{"compound": "S vacancy near the interface of amorphous HfO2 on one-layer MoS2", "system": "interface 1, 1.5 Å into the single-layer MoS2, bonded to 3 Mo", "method": "r2SCAN+rVV10", "remark": "one site in one model; shallow levels aren't counted; a nearby site is lower; a lower state of another sort isn't counted; a broken-symmetry spin state", "equilibrium charge state at EF = E_VBM of monolayer MoS2 [e]": 0.00, "q_stable (EF = E_CBM of monolayer MoS2) [e]": -1}